{"compound": "Mg-Au-Ga compound Mg8Au2Ga", "space_group": "C2/m", "method": "DFT (r2SCAN)", "N_5d(EF) of Au in states/(eV·Au atom)": 0.032, "N_4s(EF) of Ga in states/(eV·Ga atom)": 0.043, "N_4p(EF) of Ga in states/(eV·Ga atom)": 0.54}
{"compound": "AgMnOTe", "space_group": "P4/nmm", "method": "DFT (r2SCAN)", "N_4d(EF) of Ag in states/(eV·Ag atom)": 0.080, "N_3d(EF) of Mn in states/(eV·Mn atom)": 0.22, "N_2p(EF) of O in states/(eV·O atom)": 0.13, "N_5s(EF) of Te in states/(eV·Te atom)": 0.007, "N_5p(EF) of Te in states/(eV·Te atom)": 0.42}
{"compound": "Co-Ir-Pt compound CoIrPt14", "space_group": "Amm2", "method": "DFT (r2SCAN)", "N_3d(EF) of Co in states/(eV·Co atom)": 1.12, "N_5d(EF) of Ir in states/(eV·Ir atom)": 1.77, "N_5d(EF) of Pt in states/(eV·Pt atom)": 1.31}
{"compound": "Fe-Co-Rh-Pt compound FeCoRhPt", "space_group": "I-4m2", "method": "DFT (r2SCAN)", "N_3d(EF) of Fe in states/(eV·Fe atom)": 0.47, "N_3d(EF) of Co in states/(eV·Co atom)": 0.81, "N_4d(EF) of Rh in states/(eV·Rh atom)": 0.43, "N_5d(EF) of Pt in states/(eV·Pt atom)": 0.24}
{"compound": "Ru-Nb-Al compound Ru2NbAl", "space_group": "P4/mmm", "method": "DFT (r2SCAN)", "N_4d(EF) of Ru in states/(eV·Ru atom)": 0.21, "N_4d(EF) of Nb in states/(eV·Nb atom)": 0.53, "N_3p(EF) of Al in states/(eV·Al atom)": 0.036}
{"compound": "calcium yttrium nickel oxide (CaYNiO4)", "space_group": "I4mm", "method": "r2SCAN+U", "N_3d(EF) of Ca in states/(eV·Ca atom)": 0.013, "N_4d(EF) of Y in states/(eV·Y atom)": 0.016, "N_3d(EF) of Ni in states/(eV·Ni atom)": 0.26, "N_2p(EF) of O in states/(eV·O atom)": 0.14}
{"compound": "tantalum molybdenum boride (TaMoB3)", "space_group": "Cmcm", "method": "DFT (r2SCAN)", "N_5d(EF) of Ta in states/(eV·Ta atom)": 0.36, "N_4d(EF) of Mo in states/(eV·Mo atom)": 0.79, "N_2p(EF) of B in states/(eV·B atom)": 0.067}
{"compound": "La-Pd-Cd compound La6Pd13Cd4", "space_group": "Im-3m", "method": "DFT (r2SCAN)", "N_5d(EF) of La in states/(eV·La atom)": 0.53, "N_4f(EF) of La in states/(eV·La atom)": 0.050, "N_4d(EF) of Pd in states/(eV·Pd atom)": 0.091, "N_4d(EF) of Cd in states/(eV·Cd atom)": 0.005}
{"compound": "Zr-Co compound Zr2Co", "space_group": "Immm", "method": "DFT (r2SCAN)", "N_4d(EF) of Zr in states/(eV·Zr atom)": 0.88, "N_3d(EF) of Co in states/(eV·Co atom)": 0.64}
{"compound": "Mn-Fe compound Mn12Fe17", "space_group": "I-43m", "method": "DFT (r2SCAN)", "N_3d(EF) of Mn in states/(eV·Mn atom)": 0.61, "N_3d(EF) of Fe in states/(eV·Fe atom)": 0.69}
{"compound": "La4As2Cl3", "space_group": "P-3m1", "method": "r2SCAN+rVV10", "N_5d(EF) of La in states/(eV·La atom)": 0.80, "N_4f(EF) of La in states/(eV·La atom)": 0.15, "N_4s(EF) of As in states/(eV·As atom)": 0.001, "N_4p(EF) of As in states/(eV·As atom)": 0.059, "N_3p(EF) of Cl in states/(eV·Cl atom)": 0.046}
{"compound": "Zr-Sn compound Zr5Sn", "space_group": "P-62m", "method": "DFT (r2SCAN)", "N_4d(EF) of Zr in states/(eV·Zr atom)": 1.13, "N_5s(EF) of Sn in states/(eV·Sn atom)": 0.033, "N_5p(EF) of Sn in states/(eV·Sn atom)": 0.36}
{"compound": "palladium copper silicide (Pd4Cu5Si)", "space_group": "P-1", "method": "DFT (r2SCAN)", "N_4d(EF) of Pd in states/(eV·Pd atom)": 0.18, "N_3d(EF) of Cu in states/(eV·Cu atom)": 0.11, "N_3p(EF) of Si in states/(eV·Si atom)": 0.37}
{"compound": "strontium lanthanum tin carbide (SrLa2SnC)", "space_group": "P4/mmm", "method": "DFT (r2SCAN)", "N_4d(EF) of Sr in states/(eV·Sr atom)": 0.064, "N_5d(EF) of La in states/(eV·La atom)": 0.14, "N_4f(EF) of La in states/(eV·La atom)": 0.045, "N_5s(EF) of Sn in states/(eV·Sn atom)": 0.003, "N_5p(EF) of Sn in states/(eV·Sn atom)": 0.091, "N_2p(EF) of C in states/(eV·C atom)": 0.30}
{"compound": "barium iron plutonium nitride (BaFePu2N4)", "space_group": "Cmcm", "method": "DFT (r2SCAN)", "N_5d(EF) of Ba in states/(eV·Ba atom)": 0.12, "N_3d(EF) of Fe in states/(eV·Fe atom)": 0.75, "N_6d(EF) of Pu in states/(eV·Pu atom)": 0.18, "N_5f(EF) of Pu in states/(eV·Pu atom)": 1.28, "N_2p(EF) of N in states/(eV·N atom)": 0.041}
{"compound": "MnLi4Br6F", "space_group": "F-43m", "method": "r2SCAN+U+rVV10", "N_3d(EF) of Mn in states/(eV·Mn atom)": 0.84, "N_4p(EF) of Br in states/(eV·Br atom)": 0.50, "N_2p(EF) of F in states/(eV·F atom)": 0.001}